Simulation summary

Compound  Symmetry  Case  Method  Closest F-Mo contact [Å]  Closest F-Si contact [Å]  Distance from F to the nearest ideal Si lattice site (vacant) [Å]
molybdenum disilicide  I4/mmm, #139  fluorine trapped by the silicon vacancy, F next to 1 Mo and 4 Si  r2SCAN  2.14  2.49  0.51